Calculated properties

With DFT-r2SCAN, we obtain for the (11-20) surface of BaGeAs (P-6m2) (13.7 Å film) a D(E) averaged from about 0.2 eV below to about 0.2 eV above EF of 0.225 states/eV per atom.

Calculations on the (100) face of Si (elemental silicon) (C2/m, #12) (slab thickness 12.0 Å, H-passivated) with HISS yield an ionisation energy of 5.31 eV.

Calculations on the neutral V_Hf defect in HfNi7As2 (I4/mmm, #139) (50-atom supercell) with MVS yield a D(E) averaged from about 0.4 eV below to about 0.4 eV above EF of 0.540 states/eV per atom.

With DFT-HSE06, we obtain for the Cd_Ag defect in Ag2NiGaF8 (Cmmm, #65) (substitution level 1/4) a D(E) averaged from about 0.4 eV below to about 0.4 eV above EF of 0.021 states/eV per atom, a spin polarization near the Fermi level of 29.31 %, a net spin magnetic moment per cell of 3 Bohr magnetons and a max. atomic spin moment ms of 1.795 Bohr magnetons.

With DFT-r2SCAN, we obtain for V3Mo2Ru (010) (Cmmm, #65) (film thickness 19.2 Å) a D(E) averaged from about 0.2 eV below to about 0.2 eV above EF of 0.663 states/eV per atom.

Calculations on TiZn3 (P63/mmc) with DFT (LDA) yield a D(E) averaged from about 0.2 eV below to about 0.2 eV above EF of 0.515 states/eV per atom.

Calculations on Pd8Bi3P (Cm, #8) with AM05 yield a calculated band gap of 0.00 eV.

Calculations on Hf2ZrTiSe8 (P3m1) with HSE06+D3(BJ) yield a calculated max. energy gap near EF of 0.693 eV and a calculated electronic gap between occupied and empty levels of 0.693 eV.

Calculations on Ba2Sn3O8 (C2/m, #12) with DFT-r2SCAN yield a V/N of 16.2 Å³ per atom.

With LC-ωPBE, we obtain for the Ag_Nb defect in wolframite-type scandium orthoniobate (substitution level 1/4) a calculated electronic gap between occupied and empty levels of 7.328 eV.

Calculations on a neutral Pr vacancy in Sr2PrSbO6 (P21/c) (40-atom cell) with DFT-HSE06 yield a calculated electronic gap between occupied and empty levels of 2.994 eV, a net spin magnetic moment per cell of 3 Bohr magnetons and a max. atomic spin moment ms of 1.090 Bohr magnetons.

Calculations on the neutral V_K defect (12-fold site) in K2CO3 (salt of tartar) (P21/c, #14) (24-atom supercell) with vdW-DF-cx yield a net spin magnetic moment per cell of 1 Bohr magnetons and a max. atomic spin moment ms of 0.105 Bohr magnetons.

With DFT-PBEsol, we obtain for Hf6Sn2Ge (P-62m, #189) a ΔEf of -0.53 eV per atom.

With r2SCAN+rVV10, we obtain for PtNi5 (101) (P4/mmm, #123) (film thickness 12.5 Å) a D(E) averaged from about 0.2 eV below to about 0.2 eV above EF of 0.949 states/eV per atom, a spin polarization near the Fermi level of -65.11 % and a max. atomic spin moment ms of 0.985 Bohr magnetons.

Calculations on ordered CdS0.4Se0.6 (100) (C2, #5) (film thickness 14.2 Å) with DFT-r2SCAN yield a calculated minimum direct band gap of 1.147 eV.

Calculations on ZrIrAs (P-62m) with DFT-PBEsol yield an elastic tensor component C33 of 264.8 GPa, an elastic tensor component C44 of 69.24 GPa, a ν_VRH of 0.346, a longitudinal sound velocity vl (polycrystalline) of 4.995 km/s, an aggregate shear-wave velocity VS of 2.422 km/s and a Debye temperature from elastic wave velocities of 319.0 K.

Calculations on CaTl2Br4 (001) (C2/m, #12) (film thickness 15.8 Å) with sX-LDA yield an E_vac − E_CBM of 2.78 eV.

Calculations on Co2GaGe2 (P-3m1, #164) with DFT (LDA) yield a lowest optical-branch frequency at the BZ center (negative for an imaginary mode) of 139.0 cm⁻¹.

With N12, we obtain for Li2CeN2 (10-11) (P-3m1, #164) (film thickness 10.7 Å) a specific surface energy of 0.63 J/m2.

Calculations on the Bi_Te defect in Cs2TeI4 (I4/mmm, #139) (substitution level 1/4) with DFT (LDA) (remark: doubtful: it includes the strain energy of another functional's geometry) yield an energy of substitution of -0.09 eV.

Calculations on MgHfAs2 (10-10) (R-3m, #166) (film thickness 4.4 Å) with DFT-PBEsol yield a specific surface energy of 1.02 J/m2.

Calculations on the As_Si defect (site 5 of 7) in Si11C (Pmm2, #25) (substitution level 1/44) with DFT-HSE06 (remark: doubtful: it includes the strain energy of another functional's geometry) yield an energy of substitution of 0.03 eV.

With DFT-PBEsol, we obtain for RhCo5Ni (11-20) (R3m, #160) (film thickness 3.8 Å) a magnetic moment per atom of 1.53 μ_B/atom.

With rVV10, we obtain for Li substituting for Ge (site 2 of 2) in ScGe2BiSe5 (P3m1) (1 in 8) a D(E) averaged from about 0.4 eV below to about 0.4 eV above EF of 0.196 states/eV per atom.